DFT results

CdZnTe2 in Cm
functional: SevenNet-0 (machine-learned potential)
highest zone-center phonon frequency of the computed cell: 157.1 1/cm

Sn5S2Se3 in Immm
functional: GGA-PBEsol
remark: doubtful: differences from other cells or methods may come from unequal k-meshes, smearings or other settings
highest zone-center phonon frequency of the computed cell: 187.3 1/cm

fergusonite LuNbO4 in C2/c
functional: r²SCAN
highest zone-center phonon frequency of the computed cell: 812.0 1/cm

SrPdFeGe2 in F222
functional: r²SCAN
remark: doubtful
highest zone-center phonon frequency of the computed cell: 220.1 1/cm

MoBr3 in C2/m
functional: rVV10
highest zone-center phonon frequency of the computed cell: 282.1 1/cm
largest atomic spin magnetic moment: 1.553 μB

KBr in Cmcm
functional: GGA-PBEsol
highest zone-center phonon frequency of the computed cell: 134.0 1/cm

Rb3Sc2AlSb3H3 in R3
functional: r²SCAN+D3(BJ)-ATM
highest zone-center phonon frequency of the computed cell: 1622 1/cm
alloy formation enthalpy from the P3m1 parent compounds RbScSbH and RbAlSbH: 17.12 meV/atom

InAl4Sb2P3 in Cm
functional: r²SCAN
highest zone-center phonon frequency of the computed cell: 428.0 1/cm
alloy formation enthalpy from the Cm parent compounds InAl4Sb5 and InAl4P5: 50.94 meV/atom

B1 HfC
functional: GGA-PBEsol
highest zone-center phonon frequency of the computed cell: 586.9 1/cm
Poisson's ratio from the Hill-averaged bulk and shear moduli: 0.199
v_L (polycrystal): 6.290 km s⁻¹
isotropic aggregate V_S: 3.856 km s⁻¹
Debye temperature from elastic constants: 550.4 K
expt.: Poisson's ratio = 0.166 (ceramic), Debye temperature = 552 K (NaCl type, from elastic constants)

MgPbSn4Se5S in Pm
functional: MACE-MPA-0 (machine-learned potential)
highest zone-center phonon frequency of the computed cell: 223.0 1/cm

La2O3 in P42/mcm
functional: GGA-PBEsol
highest zone-center phonon frequency of the computed cell: 542.0 1/cm

A15 Fe
functional: MEAM (force field)
highest zone-center phonon frequency of the computed cell: 377.7 1/cm